Crystal, Symmetry, Theory, r²SCAN adhesion energy per unit area on zinc (0001) [J m⁻²], r2SCAN interface energy with Zn(0001) [J m⁻²], r2SCAN wetting ratio with Zn(0001)
L12 Cu₃Al, -, r²SCAN, 1.73, 0.14, 2.22
Ni3Al, I4/mmm, r²SCAN, 2.60, 0.14, 3.35